| crystal | system | theory | remark | result |
|---|---|---|---|---|
| bare TiN(100) | reaction GaMe3 → GaMe2* + Me* (GaMe3 = trimethylgallium) at a full inhibitor layer of aniline (bound by aniline → C6H6N* + ½ H2; 4.5 per nm²), less one molecule per cell,, 1.78 nm² cell | r²SCAN+rVV10 | not checked against measurements; from a constrained structure, not a true saddle | apparent activation energy relative to the separated reactants -0.44 eV; transition-state energy relative to the adsorbed state 0.38 eV; shift of the transition-state energy by the inhibitor, inhibited less uninhibited surface, each at its best site -0.24 eV |
| bare CoSi2(111), ending in a Si-Co-Si trilayer | reaction Ru(tmm)(CO)3 → Ru(tmm)(CO)2* + CO* (with further changes of bonds; Ru(tmm)(CO)3 = tricarbonyl(trimethylenemethane)ruthenium), 1.10 nm² cell | RPBE//r²SCAN+rVV10 | r2SCAN+rVV10 missed its lab check on barriers; a higher saddle may lie on the way; a lower path may exist | apparent activation energy relative to the separated reactants 0.37 eV |
| clean W(110) surface | reaction MoCl5 → MoCl4* + Cl* at a full inhibitor layer of phenylphosphonic acid (bound by PhPO3H2 → PC6H6O3* + ½ H2; 2.0 per nm²), less one molecule per cell,, 1.48 nm² supercell | r²SCAN+rVV10 | not checked against measurements; from a constrained structure, not a true saddle | apparent activation energy relative to the separated reactants -6.74 eV; transition-state energy relative to the adsorbed state 0.04 eV; shift of the transition-state energy by the inhibitor, inhibited less uninhibited surface, each at its best site 0.01 eV |
| fluorine-functionalized amorphous HfO₂ at a coverage of 6.7 F/nm² | reaction MoCl5 → MoCl4* + Cl* at a full inhibitor layer of butanethiol (bound by BuSH + F* → C4H9S* + HF; 4.2 per nm²), less one molecule per cell,, 1.19 nm² supercell | HSE06-D3(BJ)//r²SCAN+rVV10 | not checked against measurements; one patch of a glass that a learned potential made; the slab has a lower form | apparent activation energy relative to the separated reactants 0.06 eV; transition-state energy relative to the adsorbed state 1.27 eV; shift of the transition-state energy by the inhibitor, inhibited less uninhibited surface, each at its best site 2.03 eV |
| clean Ru(0001) surface | reaction Co(iPr-amd)2 → C16H33CoN4* + H* (by C-H scission; Co(iPr-amd)2 = bis(N,N'-diisopropylacetamidinato)cobalt), 1.57 nm² supercell | optB88-vdW//r²SCAN+rVV10 | r2SCAN+rVV10 missed its lab check on barriers | apparent activation energy relative to the separated reactants -3.25 eV |
| H-covered Si₀.₅Ge₀.₅(100)-(2×1) in which both atoms of every dimer carry one H each | reaction MoF6 → MoF5* + F* (opening one of the surface's Si-Ge bonds), 1.22 nm² supercell | optB88-vdW//r²SCAN+rVV10 | r2SCAN+rVV10 missed its lab check on barriers; a spin crossing wasn't calculated; from a constrained structure, not a true saddle; its electronic state is in doubt; one random arrangement of the alloy; the path was followed in a higher electronic state | apparent activation energy relative to the separated reactants 0.21 eV |
| amorphous Al₂O₃ with 7.2 OH/nm² | reaction O-[C8H11O2Si]* + MoO2Cl2 → O-MoOCl2(O[C8H11O2Si])* at a full inhibitor layer of trimethoxy(phenyl)silane (bound by SiPh(OMe)3 + H* → SiC8H11O2* + CH4O; 1.8 per nm²), 1.11 nm² supercell | r²SCAN+rVV10 | not checked against measurements; a higher saddle may lie on the way; an unconfirmed saddle; one patch of a glass that a learned potential made; the slab has a lower form | apparent activation energy relative to the separated reactants -0.56 eV; transition-state energy relative to the adsorbed state 0.30 eV |
| methylated amorphous SiO2 (a model of SiOCH), with 2.8 Si-CH3 and 1.4 OH per nm² | reaction O-[C3H9Si]* + Co(iPr-amd)2 → O-Co(iPr-amd)* + [C3H9Si]iPr-amd (Co(iPr-amd)2 = bis(N,N'-diisopropylacetamidinato)cobalt) at a full inhibitor layer of (dimethylamino)trimethylsilane (bound by SiMe3(NMe2) + H* → SiC3H9* + C2H7N; 0.7 per nm²), 1.45 nm² cell | ωB97M-V//r²SCAN+rVV10 | not checked against measurements; one patch of a glass that a learned potential made; the slab may have a lower form | apparent activation energy relative to the separated reactants 1.11 eV; transition-state energy relative to the adsorbed state 2.10 eV; reaction energy from the separated reactants to the adsorbed products 0.10 eV; reaction energy including product desorption, relative to the separated reactants 1.20 eV |